Calculated properties

- nickel monosilicide [Pnma], V_Si–N complex, N coordination: 2 Si + 2 Ni, one Ni atom shifted from Ni site to Si site: RPBE on rescaled r2SCAN geometries (remark: not checked against measurements) interstitial N–vacancy binding energy without zero-point correction (positive = attractive) 0.66 eV, trapping energy of interstitial nitrogen at the vacancy (positive if trapping is favourable, including r2SCAN zero-point energy) 0.66 eV
- titanium monoaluminide [P4/mmm], V_Ti–N complex, nitrogen with 2 Al and 3 Ti in its coordination shell: RPBE on rescaled r2SCAN geometries (remark: not checked against measurements; run without spin, though r2SCAN would give the crystal moments; a site further from the vacancy may bind it more) interstitial N–vacancy binding energy without zero-point correction (positive = attractive) 0.02 eV, trapping energy of interstitial nitrogen at the vacancy (positive if trapping is favourable, including r2SCAN zero-point energy) 0.02 eV